Calculated properties

Compound	System	Method	Remark	Distance from the attacked Si to the molecule's N [Å]
Si<sub>52</sub>N<sub>56</sub>H<sub>16</sub> model of Si-rich a-SiN:H with 13% hydrogen content	reaction Si-H + NH3 → Si-NH2 + H2 of one molecule with one Si-H bond, at one 1.49 Å bond picked for a low product, with the attacked Si bonded to 1 H, 2 N and 1 Si, and the leaving H to 1 Si, in the product	r2SCAN+rVV10	the glass is a bond-switching model	1.72